Computed values

When NbMoCu3Al3 (Pmm2, No. 25) is calculated with MACE-MPA-0 (machine-learned potential), the shear modulus (Hill average) is 40.57 GPa, the Young's modulus (Hill average) is 110.7 GPa, the Poisson's ratio (Hill average) is 0.365, the longitudinal speed of sound in a polycrystal is 5.412 km/s, the transverse speed of sound in a polycrystal is 2.498 km/s and the elastic Debye temperature is 342.0 K.
We ran PBE0 on ordered SnPbS0.5Se1.5 (P3m1, No. 156) and found that its calculated smallest direct gap is 2.056 eV.